Simulation summary

amorphous multicomponent oxide with In, Ga and Zn cations in a mole ratio of 5:1:3, O atom (bonded to 1 In, 2 Ga and 1 Zn; 2.77 Å from the defect) at an O vacancy holding one H (charge +1; as H on metal; the missing O was bonded to 1 Ga and 2 Zn; nearest metals Ga at 1.9 Å, Zn at 2.0 Å, Zn at 2.3 Å, In at 3.0 Å and Ga at 3.4 Å) | r²SCAN (remark: such values missed their lab check; a learned potential made the glass) | nuclear quadrupole coupling constant C_Q of ¹⁷O 3.42 MHz | asymmetry parameter of the nuclear quadrupole interaction 0.56
Ga2O3 with an amorphous structure, O atom (bonded to 3 Ga; 3.73 Å from the defect) at interstitial H (charge -1; as a hydroxyl; nearest metals Ga at 2.6 Å, Ga at 2.6 Å, Ga at 2.8 Å, Ga at 2.8 Å and Ga at 2.9 Å) | LAK on r2SCAN geometries (remark: such values missed their lab check; a learned potential made the glass; metals trap two of the electrons, and in HSE06 such forms are almost never as stable as charge +1) | nuclear quadrupole coupling constant C_Q of ¹⁷O 3.38 MHz
reduced-density amorphous InGaZnO4 (ρ = 5.53 g cm⁻³), O atom (bonded to 1 In, 1 Ga and 1 Zn; to 2 Ga and 3 Zn without the defect; 3.44 Å from the defect) at interstitial H (charge -1; as a hydroxyl; nearest metals Ga at 2.4 Å, Zn at 2.5 Å, Zn at 2.5 Å, Zn at 2.9 Å and Ga at 3.1 Å) | HSE06 on r2SCAN geometries (remark: such values missed their lab check; a learned potential made the glass; it may ionize in a larger cell; metals trap two of the electrons, and in HSE06 such forms are almost never as stable as charge +1; includes a lasting rearrangement of the glass) | nuclear quadrupole coupling constant C_Q of ¹⁷O -3.13 MHz
In2O3 with an amorphous structure, O atom (bonded to 4 In at 2.11 to 2.23 Å), non-defective cell, melt-quench realization 4 | r²SCAN (remark: such values missed their lab check; a learned potential made the glass) | nuclear quadrupole coupling constant C_Q of ¹⁷O 1.88 MHz | asymmetry parameter of the nuclear quadrupole interaction 0.17
amorphous In-Ga-Zn oxide (In:Ga:Zn = 3:1:2), O atom (bonded to 3 In and 1 Zn at 1.94 to 2.24 Å), defect-free, quenched sample 6 | r²SCAN (remark: such values missed their lab check; a learned potential made the glass) | nuclear quadrupole coupling constant C_Q of ¹⁷O 1.95 MHz | asymmetry parameter of the nuclear quadrupole interaction 0.47
amorphous multicomponent oxide with In, Ga and Zn cations in a mole ratio of 2:1:1, O atom (bonded to 3 In and 1 Zn at 1.97 to 2.26 Å), non-defective cell, melt-quench realization 2 | LAK on r2SCAN geometries (remark: such values missed their lab check; a learned potential made the glass) | nuclear quadrupole coupling constant C_Q of ¹⁷O -1.38 MHz
amorphous ternary oxide containing gallium and zinc in a mole ratio of 1 to 2, O atom (bonded to 4 Zn; 2.70 Å from the defect) at an O vacancy holding two H (charge +2; as one H on metal and a hydroxyl; the missing O was bonded to 1 Ga and 3 Zn; nearest metals Ga at 1.9 Å, Zn at 1.9 Å, Zn at 2.1 Å, Zn at 2.8 Å and Zn at 3.3 Å) | LAK on r2SCAN geometries (remark: such values missed their lab check; a learned potential made the glass) | nuclear quadrupole coupling constant C_Q of ¹⁷O 3.35 MHz
amorphous multicomponent oxide with In, Ga and Zn cations in a mole ratio of 3:1:1, O atom (bonded to 2 In and 1 Ga; to 2 In and 2 Ga without the defect; 3.50 Å from the defect) at an O vacancy (charge +2; the missing O was bonded to 3 In; nearest metals In at 2.2 Å, In at 2.2 Å, In at 2.7 Å, In at 3.4 Å and In at 3.6 Å) | HSE06 on r2SCAN geometries (remark: such values missed their lab check; a learned potential made the glass; includes a lasting rearrangement of the glass) | nuclear quadrupole coupling constant C_Q of ¹⁷O 4.99 MHz
amorphous multicomponent oxide with In, Ga and Zn cations in a mole ratio of 1:3:2, O atom (bonded to 2 Ga and 1 Zn; 2.07 Å from the defect) at interstitial H (charge +1; as a hydroxyl; nearest metals Ga at 2.3 Å, Zn at 2.4 Å, Zn at 2.7 Å, Zn at 2.7 Å and Ga at 3.2 Å) | LAK on r2SCAN geometries (remark: such values missed their lab check; a learned potential made the glass) | nuclear quadrupole coupling constant C_Q of ¹⁷O 5.08 MHz
amorphous multicomponent oxide with In, Ga and Zn cations in a mole ratio of 4:2:3, O atom (bonded to 1 In, 1 Ga and 1 Zn; 2.83 Å from the defect) at interstitial H (charge -1; as H on metal; nearest metals In at 1.8 Å, Ga at 2.3 Å, Ga at 2.7 Å, Zn at 2.8 Å and Zn at 3.0 Å) | HSE06 on r2SCAN geometries (remark: such values missed their lab check; a learned potential made the glass; usually not the lowest form at this charge) | nuclear quadrupole coupling constant C_Q of ¹⁷O 5.28 MHz
amorphous multicomponent oxide with In, Ga and Zn cations in a mole ratio of 2:2:1, O atom (bonded to 2 In and 1 Ga at 1.87 to 2.17 Å), non-defective cell, melt-quench realization 7 | HSE06 on r2SCAN geometries (remark: such values missed their lab check; a learned potential made the glass) | nuclear quadrupole coupling constant C_Q of ¹⁷O 5.80 MHz
amorphous ternary oxide containing indium and zinc in a mole ratio of 2 to 1, O atom (bonded to 4 In; 3.27 Å from the defect) at interstitial H (charge +1; as a hydroxyl; nearest metals Zn at 2.7 Å, In at 2.7 Å, In at 2.9 Å, Zn at 3.0 Å and In at 3.2 Å) | r²SCAN (remark: such values missed their lab check; a learned potential made the glass) | nuclear quadrupole coupling constant C_Q of ¹⁷O 0.94 MHz | asymmetry parameter of the nuclear quadrupole interaction 0.78
amorphous In-Ga oxide (In:Ga = 2:1), O atom (bonded to 2 In and 1 Ga; to 3 In and 1 Ga without the defect; 3.94 Å from the defect) at interstitial H (charge +1; as a hydroxyl; nearest metals In at 2.6 Å, In at 2.6 Å, In at 2.9 Å, In at 3.2 Å and Ga at 3.4 Å) | HSE06 on r2SCAN geometries (remark: such values missed their lab check; a learned potential made the glass) | nuclear quadrupole coupling constant C_Q of ¹⁷O 4.58 MHz
amorphous In-Ga-Zn oxide (In:Ga:Zn = 2:1:2), O atom (bonded to 1 Ga and 2 Zn at 1.81 to 1.93 Å), defect-free, quenched sample 2 | LAK on r2SCAN geometries (remark: such values missed their lab check; a learned potential made the glass) | nuclear quadrupole coupling constant C_Q of ¹⁷O 4.27 MHz
amorphous In-Zn oxide (In:Zn = 1:2), O atom (bonded to 1 In and 3 Zn; 3.14 Å from the defect) at an O vacancy (charge +2; the missing O was bonded to 1 In and 3 Zn; nearest metals In at 2.3 Å, Zn at 2.4 Å, Zn at 2.5 Å, Zn at 2.7 Å and Zn at 3.3 Å) | r²SCAN (remark: such values missed their lab check; a learned potential made the glass; the sign means little, as η is near 1) | nuclear quadrupole coupling constant C_Q of ¹⁷O -3.04 MHz | asymmetry parameter of the nuclear quadrupole interaction 0.97
amorphous Ga-Zn oxide (Ga:Zn = 2:1), O atom (bonded to 3 Ga; 3.65 Å from the defect) at interstitial H (charge +1; as a hydroxyl; nearest metals Ga at 2.4 Å, Zn at 2.5 Å, Zn at 2.5 Å, Ga at 2.7 Å and Ga at 2.8 Å) | LAK on r2SCAN geometries (remark: such values missed their lab check; a learned potential made the glass) | nuclear quadrupole coupling constant C_Q of ¹⁷O 4.28 MHz
amorphous multicomponent oxide with In, Ga and Zn cations in a mole ratio of 2:1:3, O atom (bonded to 1 In, 2 Ga and 1 Zn; 2.85 Å from the defect) at an O vacancy holding one H (charge -1; as H on metal; the missing O was bonded to 2 In and 1 Zn; nearest metals Zn at 1.8 Å, In at 2.1 Å, In at 2.3 Å, In at 3.3 Å and In at 3.4 Å) | HSE06 on r2SCAN geometries (remark: such values missed their lab check; a learned potential made the glass; metals trap two of the electrons, and in HSE06 such forms are almost never as stable as charge +1; includes a lasting rearrangement of the glass) | nuclear quadrupole coupling constant C_Q of ¹⁷O 4.00 MHz
amorphous In-Ga-Zn oxide (In:Ga:Zn = 4:1:1), O atom (bonded to 2 In and 1 Ga; 3.70 Å from the defect) at an O vacancy holding one H (charge -1; as H on metal; the missing O was bonded to 4 In; nearest metals In at 1.8 Å, In at 2.0 Å, In at 2.6 Å, In at 2.8 Å and In at 3.4 Å) | LAK on r2SCAN geometries (remark: such values missed their lab check; a learned potential made the glass; it may ionize in a larger cell; metals trap two of the electrons, and in HSE06 such forms are almost never as stable as charge +1) | nuclear quadrupole coupling constant C_Q of ¹⁷O 4.72 MHz
amorphous multicomponent oxide with In, Ga and Zn cations in a mole ratio of 1:2:1, O atom (bonded to 2 Ga and 1 Zn at 1.81 to 2.02 Å), non-defective cell, melt-quench realization 4 | HSE06 on r2SCAN geometries (remark: such values missed their lab check; a learned potential made the glass) | nuclear quadrupole coupling constant C_Q of ¹⁷O 5.80 MHz
amorphous ternary oxide containing gallium and zinc in a mole ratio of 1 to 5, O atom (bonded to 3 Zn; 3.15 Å from the defect) at interstitial H (charge -1; as a hydroxyl; nearest metals Ga at 2.4 Å, Zn at 2.5 Å, Zn at 2.5 Å, Zn at 2.6 Å and Zn at 3.0 Å) | HSE06 on r2SCAN geometries (remark: such values missed their lab check; a learned potential made the glass; it may ionize in a larger cell; metals trap two of the electrons, and in HSE06 such forms are almost never as stable as charge +1; includes a lasting rearrangement of the glass) | nuclear quadrupole coupling constant C_Q of ¹⁷O 4.48 MHz
amorphous In-Ga-Zn oxide (In:Ga:Zn = 1:3:6), O atom (bonded to 1 Ga and 3 Zn; 3.36 Å from the defect) at an O vacancy holding one H (charge -1; as H on metal; the missing O was bonded to 2 Ga and 2 Zn; nearest metals Ga at 1.3 Å, Zn at 1.8 Å, Zn at 2.0 Å, Zn at 3.1 Å and Ga at 3.6 Å) | LAK on r2SCAN geometries (remark: such values missed their lab check; a learned potential made the glass; metals trap two of the electrons, and in HSE06 such forms are almost never as stable as charge +1; includes a lasting rearrangement of the glass) | nuclear quadrupole coupling constant C_Q of ¹⁷O 2.49 MHz
amorphous In-Ga-Zn oxide (In:Ga:Zn = 3:2:1), O atom (bonded to 3 In; 1.58 Å from the defect) at interstitial H (charge +1; as a hydroxyl; nearest metals Ga at 2.4 Å, In at 2.6 Å, In at 2.9 Å, In at 2.9 Å and In at 3.1 Å) | LAK on r2SCAN geometries (remark: such values missed their lab check; a learned potential made the glass; includes a lasting rearrangement of the glass) | nuclear quadrupole coupling constant C_Q of ¹⁷O 2.51 MHz
amorphous In-Ga-Zn oxide (In:Ga:Zn = 1:1:4), O atom (bonded to 1 In and 3 Zn; 3.89 Å from the defect) at interstitial H (charge +1; as a hydroxyl; nearest metals Zn at 2.5 Å, In at 2.6 Å, Ga at 2.7 Å, In at 2.8 Å and Zn at 2.9 Å) | r²SCAN (remark: such values missed their lab check; a learned potential made the glass) | nuclear quadrupole coupling constant C_Q of ¹⁷O -1.36 MHz | asymmetry parameter of the nuclear quadrupole interaction 0.71
amorphous ternary oxide containing indium and zinc in a mole ratio of 1 to 1, O atom (bonded to 1 In and 3 Zn at 1.89 to 2.26 Å), non-defective cell, melt-quench realization 4 | r²SCAN (remark: such values missed their lab check; a learned potential made the glass) | nuclear quadrupole coupling constant C_Q of ¹⁷O -2.23 MHz | asymmetry parameter of the nuclear quadrupole interaction 0.87